Calculated properties

amorphous oxide of Ga and Zn in the atomic ratio 5:1, O atom (bonded to 3 Ga at 1.90 to 1.98 Å), pristine, quenched model 6 by r2SCAN with semicore states (remark: such values missed their lab check; a learned potential made the glass) → NQCC C_Q for ¹⁷O 3.38 MHz
amorphous In-Zn oxide (In:Zn = 1:3), O atom (bonded to 1 In and 3 Zn; 3.65 Å from the defect) at an O vacancy (charge +2; the missing O was bonded to 1 In and 3 Zn; nearest metals Zn at 2.1 Å, Zn at 2.1 Å, In at 2.5 Å, Zn at 2.8 Å and In at 3.3 Å) by r2SCAN (remark: such values missed their lab check; a learned potential made the glass) → NQCC C_Q for ¹⁷O -2.60 MHz, electric-field-gradient (EFG) asymmetry η 0.44
amorphous oxide of In and Zn in the atomic ratio 1:1, O atom (bonded to 2 In and 2 Zn at 2.02 to 2.17 Å), pristine, quenched model 5 by LAK on r2SCAN geometries (remark: such values missed their lab check; a learned potential made the glass) → NQCC C_Q for ¹⁷O 1.89 MHz
amorphous In-Ga oxide (In:Ga = 2:1), O atom (bonded to 4 In; 3.77 Å from the defect) at an O vacancy (charge 0; the missing O was bonded to 3 In and 1 Ga; nearest metals In at 2.0 Å, In at 2.1 Å, In at 2.1 Å, Ga at 2.3 Å and Ga at 4.0 Å) by LAK on r2SCAN geometries (remark: such values missed their lab check; a learned potential made the glass; it may ionize in a larger cell) → NQCC C_Q for ¹⁷O -1.77 MHz